Within LDA, Zr-site Ce in tetragonal ZrSiO4 (space group I41/amd) (1 in 6) is found to have a calculated widest gap near the Fermi level of 1.952 eV and a calculated gap between filled and empty levels of 1.952 eV. As measured, undoped ZrSiO4 (body-centred tetragonal, I41/amd) has a band gap of 6.5 eV (approximate).